First-principles data

Compound, Space group, Method, Average nearest-neighbor distance around Bi (CN = 6) [Å], Average nearest-neighbor distance around Sb (CN = 6) [Å]
monoclinic GeBiSbSe4, Pm, r2SCAN+rVV10, 2.943, 2.902